Calculated properties

Calculations on rhombohedral Al7AsSb6 (R3m) with PBEsol yield a bulk modulus of 55 GPa.
With PBEsol, we obtain for hexagonal Ti2MgB6 (P6/mmm) a bulk modulus of 224 GPa.
Calculations on monoclinic AlSiTe3 (C2/m) with rVV10 (remark: without LO-TO splitting) yield a top optical phonon of 468 cm⁻¹.
With r2SCAN+D4, we obtain for RbAlS2 (C2/c) a mean electronic relative permittivity of 3.280 and a long-wavelength refractive index (mean over directions) of 1.811.